Computed values

hybrid DFT (HSE06) gives tetragonal P42/nmc ZrO₂ with Ga and Nb substituting 12.5% and 12.5% of the cations, respectively (relaxed lattice parameters and positions (zero stress), one Zr₂₄Ga₄Nb₄O₆₄ SQS, no configurational averaging) (remark: not checked against measurements; the tetragonal cell is distorted, and is tetragonal only on average) a calculated bandgap (counting any defect levels) of 4.84 eV.